LiBS2 (lithium metathioborate) in I-42d
functional: DFT (r2SCAN)
net magnetic moment: 0.00 μB/atom

NaMgIn2 in P4/mmm
functional: DFT (r2SCAN)
net magnetic moment: 0.00 μB/atom